Calculated properties

Calculations on monoclinic C₆H₄BrNO (P2₁) (at p = 4 GPa) with B3LYP yield a calculated band-gap energy of 2.81 eV.